Calculated properties

| crystal | symmetry | theory | result | experiment |
|---|---|---|---|---|
| monoclinic Be2PO4F | #4 | DFT-r2SCAN | calculated density 2.65 g/cm3; E_coh per atom 5.73 eV per atom | - |
| hexagonal Fe7B3 | #186 | DFT-PBE | calculated density 7.48 g/cm3; decomposition energy (negative if stable) 42 meV atom⁻¹; E_coh per atom 5.55 eV per atom; D(E_F) 0.75 per eV per atom | - |
| trigonal ScAgSe2 | #164 | r²SCAN+rVV10 | calculated density 6.02 g/cm3; E_coh per atom 4.48 eV per atom | ScAgSe2 (orthorhombic, AgErSe2 type, P212121): density 5.33 g/cm³ (X-ray density) |
| MgMn2As2 | P-4m2 | DFT-r2SCAN | calculated density 4.34 g/cm3; decomposition energy (negative if stable) -27 meV atom⁻¹; E_coh per atom 3.34 eV per atom | - |